Computed values

| formula | space group | theory | result |
|---|---|---|---|
| NdCrOSeS | No. 12 | r²SCAN | average volume per atom 18 Å3/atom |
| ζ-Mn2N | Pbcn | r²SCAN | bulk modulus B 111 GPa |
| NiRhIn₂ | No. 123 | r2SCAN+rVV10, with independent particles | film k at 193 nm 2.60; film n at 193 nm 1.97; thickness giving an optical density (OD) of 3 at a wavelength of 193 nm 40 nm |
| MgBe₂Cl₆ | No. 60 | HSE06 | heat of formation -1.6 eV/atom |